Simulation summary

We ran DFT-PBE on Y3Fe8Ga3Sn in P63mc and found that its energy of formation is -0.28 eV/atom.
We ran PET-MAD-S 1.6+D3(BJ) (machine-learned potential) on InB5N5P in Cm and found that its energy of formation is -0.95 eV/atom.
We ran DFT-PBEsol on an atomically thin sheet of TaSnSe4 and found that its energy of formation is -0.52 eV/atom.
We ran PET-MAD-S 1.6 (machine-learned potential) on ordered Mg0.2Zn0.8S0.8Se0.2 in R3m and found that its energy of formation is -1.11 eV/atom.
When KNaH2Te2 in Pm is calculated with revPBE (remark: doubtful: it includes the strain energy of another functional's geometry), the energy of formation is -0.48 eV/atom.
When L10 CoPt (ferromagnetic order) is calculated with DFT (r2SCAN) (remark: doubtful: it includes the strain energy of another functional's geometry), the energy of formation is -0.15 eV/atom.
We ran PET-OMat-S (machine-learned potential) on CoNiGeSi in P21/m and found that its energy of formation is -0.37 eV/atom.
We ran DFT-PBEsol on Cd3In2O6 in R3m and found that its energy of formation is -1.27 eV/atom.
We ran DFT-PBE on Fe5Pt3 in Im-3m and found that its energy of formation is -0.04 eV/atom.
We ran DFT-PBEsol on AuBiS2 in P3m1 and found that its energy of formation is 0.03 eV/atom.
When WCrO6 in Amm2 is calculated with rev-vdW-DF2, the energy of formation is -1.95 eV/atom.
When In4AlP4Sb in Cm is calculated with SevenNet-0 (machine-learned potential), the energy of formation is -0.24 eV/atom.
When SrAl2HfO6 in I-42m is calculated with BLYP (remark: doubtful: it includes the strain energy of another functional's geometry), the energy of formation is -3.09 eV/atom.
When Fe2Co3Ni3 in Pmmm is calculated with DFT-PBE, the energy of formation is -0.05 eV/atom.
We ran DFT-PBE on PbZnSSe in R3m and found that its energy of formation is -0.50 eV/atom.
When HfSiCSn in P3m1 is calculated with DFT-PBE (remark: doubtful: it includes the strain energy of another functional's geometry), the energy of formation is 0.37 eV/atom.
When ordered NbAs0.5P0.5 in Imm2 is calculated with DFT-PBEsol, the energy of formation is -0.92 eV/atom.
We ran MACE-MPA-0 (machine-learned potential) on Cd3HgSe4 in R-3m and found that its energy of formation is -0.37 eV/atom.
When In2AsAl2N5 in R3m is calculated with PET-OMat-S (machine-learned potential), the energy of formation is -0.24 eV/atom.
We ran TPSS on CaZnO2 in Cmmm (remark: doubtful: it includes the strain energy of another functional's geometry) and found that its energy of formation is -2.11 eV/atom.
We ran MACE-MPA-0+D3(BJ) (machine-learned potential) on 3C-SiC and found that its energy of formation is -0.32 eV/atom. Experiment gives it a formation enthalpy of -65.3 kJ/mol (β, cubic, 298 K).
When Cu3Zn3OS5 in P3m1 is calculated with PBE+D3(BJ), the energy of formation is -0.38 eV/atom.
We ran LAK on Hg2HfZrSi2 in P-3m1 (remark: doubtful: it includes the strain energy of another functional's geometry) and found that its energy of formation is 0.38 eV/atom.
We ran PBE+D3 on BiGa2N3 in Imm2 and found that its energy of formation is 0.02 eV/atom.